DFT results

Formula; Space group; Case; Functional; Result
RbAuS₂; P4/mbm; -; PBEsol; electron effective mass m* 0.65 m_e
stannite Cu₂HgSnSe₄; I4̄2m; Sn-site Pb (Pb(Sn)), 1 in 5; r2SCAN; substitutional energy 0.5 eV